Computed values

RhZn7 (Fm-3m, cubic) | r2SCAN meta-GGA | relative mass loss Δm/m0 for the first Zn removal step 17.5 %